γ-palladium chloride, temperature: 300, bands: hse06, carriers: holes, doping: 19 by AMSET (r2SCAN's bands fitted to HSE06's, with spin-orbit coupling) -> AMSET hole mobility along the second-best axis at 300 K 71 cm² V⁻¹ s⁻¹, relative contribution of polar optical phonons to hole scattering in the pure crystal at 300 K 86 %, 1/τ_POP (holes, pure crystal, 300 K) 13.3 per ps, AMSET electrical conductivity at 300 K for a hole concentration of 10¹⁹ cm⁻³ 35 S/cm, AMSET thermopower at 300 K for 10¹⁹ cm⁻³ hole doping 389 μV/K
lead metaantimonate [P-31m, #162], temperature: 300, carriers: holes, doping: 19 by r2SCAN -> AMSET hole mobility along the second-best axis at 300 K 9 cm² V⁻¹ s⁻¹, relative contribution of polar optical phonons to hole scattering in the pure crystal at 300 K 97 %, 1/τ_POP (holes, pure crystal, 300 K) 200.4 per ps, hole mobility at p = 10¹⁹ cm⁻³ and 300 K (AMSET) 24 cm² V⁻¹ s⁻¹, AMSET electrical conductivity at 300 K for a hole concentration of 10¹⁹ cm⁻³ 39 S/cm, dimensionless figure of merit at 300 K, optimized over hole concentration, for an assumed phonon thermal conductivity 0.18